Compound & Space group & Case & Theory & Defect formation energy of hydrogen in the +1 charge state at the hydrogen donor transition level [eV] \\
\hline
LiGa2Al3O8 & P4332 & interstitial H & derived from HSE06, and from the study of a defect (r2SCAN, against HSE06's band edges) & 2.71 \\
ZnScGaO$_4$ & P2/m, #10 & H in an interstitial position ($\mathrm{H_{i}}$) & derived from HSE06, and from the study of a defect (r2SCAN, against HSE06's band edges) & 2.31 \\
RbGa3O5 & Pmma & interstitial H & derived from HSE06, and from a hydrogen-like model (on r2SCAN's band mass), and from the study of a defect (r2SCAN, against HSE06's band edges) & 1.73 \\
BaTi3O7 & P21/m & interstitial H & derived from HSE06, and from the study of a defect (r2SCAN, against HSE06's band edges, with one trapped carrier's self-interaction removed), and from the study of a defect (r2SCAN, against HSE06's band edges) & 1.37 \\
TiSi$_5$O$_{12}$ & C2, #5 & H in an interstitial position ($\mathrm{H_{i}}$) & derived from HSE06, and from the study of a defect (r2SCAN, against HSE06's band edges) & 2.19 \\
low-BaSi$_2$O$_5$ & - & H in an interstitial position ($\mathrm{H_{i}}$) & derived from HSE06, and from the study of a defect (r2SCAN, against HSE06's band edges) & 2.15 \\
KLa$_2$AuO$_4$ & P$\bar{3}$m1, #164 & H in an interstitial position ($\mathrm{H_{i}}$) & derived from HSE06, and from the study of a defect (r2SCAN, against HSE06's band edges) & 1.58 \\
HfSnO$_4$ & Cmmm, #65 & H in an interstitial position ($\mathrm{H_{i}}$) & derived from HSE06, and from the study of a defect (r2SCAN, against HSE06's band edges, with one trapped carrier's self-interaction removed), and from the study of a defect (r2SCAN, against HSE06's band edges) & 2.21 \\